Calculated properties

Crystal; Symmetry; Theory; Density [g/cm³]; Energy above competing phases [meV/atom]; Cohesive energy [eV/atom]
Sr2PdTiO5; Cmcm; r2SCAN; 5.75; 31; 5.69